orthorhombic Au₂SrBa₄S₄O₄ (space group Immm) by GW (G0W0@r²SCAN) => theoretical bandgap 2.21 eV
Ti3Zn2Si (space group P4/mmm) by hybrid DFT (HSE06) => DOS within ~0.2 eV of EF 0.526 states/eV per atom
trigonal AgYSeS (space group P3m1), +0.5% (0001) biaxial strain by DFT (PBEsol) (remark: without LO-TO splitting) => highest Γ-point phonon frequency 321 cm⁻¹
ZrGeO4 (space group Cmmm) by GAM => electron effective mass m* 0.37 m0
rhombohedral ZnPb₃Se₃Te (space group R3m) by MACE-MPA-0 (machine-learned potential) => average volume per atom 29.5 A^3/atom
tetragonal SnZrO₄ (space group I-4m2) by HSE06+BSE => binding energy of the first direct exciton 0.550 eV, lowest dipole-allowed exciton energy 4.676 eV, BSE refractive index at 589 nm 2.028
cubic AlLiK₂H₆ (space group Fm-3m), P = 4.5 GPa by r²SCAN+D3(BJ)-ATM => average volume per atom 10.3 A^3/atom
tetragonal ordered Ge₀.₁₂₅Si₀.₈₇₅ (space group P-4m2), ε_[001] = -4.5%, uniaxial by r²SCAN+rVV10 => average volume per atom 19.9 A^3/atom
geikielite (magnesium titanium trioxide) by DFT (LDA) => theoretical bandgap 3.54 eV [experimental value: band gap = 3.7 eV (298 K)]
tetragonal Ga₂HgSc₃ (space group P4/mmm) by PET-OMAD-S (machine-learned potential) => bulk modulus 81 GPa
BaNi3Ga2 (space group P6/mmm) by AM05 => DOS within ~0.2 eV of EF 0.367 states/eV per atom
tetragonal CuPt₂ (space group I4/mmm) by DFT (PBEsol) => in-plane ρ0 × λ (⊥ c) 5.027 10⁻¹⁶ Ω m², ρλ along the c-axis 7.785 10⁻¹⁶ Ω m²
orthorhombic RhAg₂Ru₃Mo₂ (space group Amm2) by DFT (PBEsol) => ΔEf 0.24 eV per atom
tetragonal NiMn₂Si (space group P4/mmm) by PET-OMat-S (machine-learned potential) (remark: without LO-TO splitting) => highest Γ-point phonon frequency 363 cm⁻¹
tetragonal ZnCa₂ (space group I4/mcm) by hybrid DFT (HSE06) => theoretical bandgap 0.00 eV
trigonal V₃Hf₃C₂N₄ (space group P3m1) by MACE-MPA-0 (machine-learned potential) => elastic stiffness coefficient c44 136.6 GPa, Poisson's ratio from the Hill-averaged bulk and shear moduli 0.277, polycrystalline longitudinal sound velocity 6.454 km/s, polycrystalline transverse sound velocity 3.584 km/s, Debye temperature ΘD from the average sound velocity 544.0 K
tetragonal ZnAu₂Sc₃ (space group P4/mmm) by hybrid DFT (HSE06) => average volume per atom 19.3 A^3/atom
tetragonal RhIrNiW (space group I-4m2) by PBEsol+DMFT => highest long-lived on-site d-electron moment in the paramagnetic (PM) phase 0.161 μB, maximum short-time (τ = 0) d-shell moment 1.247 μB, mass enhancement m*/m 1.278
hexagonal Cu₂Ni₃La (space group P6/mmm), (0001)-plane biaxial strain: +2.4%, cell clamped out of plane by DFT (LDA) => DOS within ~0.2 eV of EF 0.584 states/eV per atom
monoclinic ScLuGe₂O₇ (space group C2) by SevenNet-l3i5 (machine-learned potential) => average volume per atom 13.2 A^3/atom
tetragonal ZnCu₂Ti₃ (space group P4/mmm), using the Sc₃Cu₂Zn cell parameters by DFT (r2SCAN) => ⟨dNN⟩ 2.811 Å, first-shell ⟨d⟩ at the Ti site 2.985 Å
tetragonal ordered Mg₀.₅Zn₀.₅Se (space group P-4m2), superlattice period 1 + 1 by DFT (r2SCAN) => ρ 4.209 g/cc, ⟨dNN⟩ 2.493 Å, unit-cell parameter a 4.095 Å, lattice parameter c 5.827 Å, Zn–neighbour distance averaged over the 4 closest atoms 2.472 Å, Mg–neighbour distance averaged over the 4 closest atoms 2.554 Å
trigonal BiHgCsF₆ (space group P312) by hybrid DFT (HSE06) (remark: doubtful) => electron effective mass m* 6.41 m0
tetragonal Ag₄Ti₃Sc (space group I4mm) by MACE-MPA-0 (machine-learned potential) => softest optical mode frequency at q = 0 (negative if unstable) 66.82 cm⁻¹
SrZn2As2 (space group I4/mmm) by DFT (r2SCAN) => theoretical bandgap 0.41 eV
monoclinic GaInBSb₃ (space group Cm) by DFT (r2SCAN) => first-shell ⟨d⟩ at the Sb site 2.486 Å
rhombohedral ZnLiPdCa (space group R3m) by r²SCAN+SOC => DOS within ~0.2 eV of EF 0.436 states/eV per atom, mean carrier speed at the Fermi energy 6.674 10⁵ m/s
orthorhombic MnCr₂ (space group Cmcm), +1.6% (010) biaxial strain by DFT (PBEsol) => softest optical mode frequency at q = 0 (negative if unstable) 118.5 cm⁻¹
cubic Sc₄Sb₃Se (space group Pm-3m) by r²SCAN+SOC => ΔEf -1.31 eV per atom
YAgSe2 (space group C2/m) by DD-r²SCANH => theoretical bandgap 2.96 eV
Cu3Au-type SnPt₃ by PET-MAD-S 1.6 (machine-learned potential) => softest optical mode frequency at q = 0 (negative if unstable) 83.30 cm⁻¹
hexagonal PtNbGe (space group P6₃mc) by PET-OMAD-S (machine-learned potential) => bulk modulus 189 GPa